DFT results

ZrTa₃Nb₄ in P4/mmm by DFT-r2SCAN → mean Bader atomic volume of zirconium 15.6 Å^3, mean Bader atomic volume of tantalum 19.8 Å^3, mean Bader atomic volume of niobium 18.4 Å^3